* Ba5Bi5O13 (C2): r2SCAN bulk modulus 48.0 GPa